Crystal, Case, Functional, Remark, Mo 3d5/2 core-level binding energy relative to EF (calibrated against one experimental peak) [eV], Mo 3d5/2 chemical shift referenced to the substrate's own Mo 3d5/2 line [eV], Mo 3d5/2 BE shift from the substrate line (initial-state part only) [eV], Final-state contribution to the Mo 3d5/2 core-level shift relative to the substrate peak [eV]
pristine molybdenum (110) substrate, "surface Mo atom (bonded to H and 10 Mo, and to Si of the adsorbate; level with the adsorbate-free surface's top heavy atom; one of 3 alike) beside intact adsorbed SiH3Cl, coverage 0.89 per nm²", r2SCAN ΔSCF on r2SCAN+rVV10 geometries, "its lab check passed, but had no case like this; at best metastable, as a reacted form is lower", 227.65, -0.25, -0.20, -0.05